Calculated properties

When Ag2InGaGeO6 in C2 is calculated with HSE06, the photon energy at which the absorption coefficient reaches 10 μm⁻¹ is 4.794 eV, the R at 589 nm is 10.79 %, the n at 589 nm is 1.979, the extinction coefficient at 589 nm is 0.000, the n at 193 nm is 2.310 and the extinction coefficient at 193 nm is 1.076. We ran Tersoff (force field) on 4H-Ge (+3% [0001] uniaxial strain) and found that its strain energy is 9.453 meV per atom and its longitudinal stress in uniaxial tension (+) or compression (−) is 4.402 GPa. We ran PET-OMat-S (machine-learned potential) on Hf4AuIn3 in I4/mmm (remark: without LO-TO splitting) and found that its highest optical phonon frequency at Γ is 164 cm^-1. We ran EAM (force field) on Mg5Pd4Co in P4/mmm and found that its stiffness matrix element C11 is 83.50 GPa, its stiffness matrix element C12 is 102.7 GPa, its stiffness matrix element C13 is 93.28 GPa, its stiffness matrix element C33 is 105.4 GPa and its stiffness matrix element C44 is 62.98 GPa. When V3Cr4 in R-3 (under an applied pressure of 7.5 GPa) is calculated with LDA, the density of states within about 0.4 eV of the Fermi energy is 0.832 states/eV per atom. When VSnS2Se2 in C2/m is calculated with SCAN+rVV10 (remark: doubtful: it includes the strain energy of another functional's geometry), the E_form is -0.61 eV/atom. When rhombohedral double perovskite Ba2BiSbO6 (+1% (0001) biaxial strain) is calculated with PBEsol, the photon energy at which the absorption coefficient reaches 10 μm⁻¹ is 2.709 eV, the R at 589 nm is 20.29 %, the n at 589 nm is 2.639, the extinction coefficient at 589 nm is 0.000, the n at 193 nm is 2.128 and the extinction coefficient at 193 nm is 1.072. When Gd2Fe2O3Se2 in I4/mmm is calculated with PBEsol, the ρ_calc is 7.638 g/cm³, the mean distance to the closest neighbouring atom is 2.236 Å, the cell length a is 3.881 Å, the c-axis lattice parameter is 18.25 Å and the average of the 4 shortest interatomic distances from the Gd site is 2.256 Å. When CaAu2GeS2Se2 in C2 (+2.4% biaxial strain in the (100) plane) is calculated with r2SCAN+D3(BJ), the average electron effective mass is 0.32 m0. We ran SOGGA on AlBiS in Cmc21 (-3% (001) biaxial strain) and found that its volume is 25.2 Å^3/atom. We ran r2SCAN+D3(BJ) on W2MoS5Te in P3m1 and found that its average electron effective mass is 0.41 m0. When RuCu2Al3 in P-3m1 is calculated with r2SCAN, the density of states within about 0.2 eV of the Fermi energy is 0.293 states/eV per atom.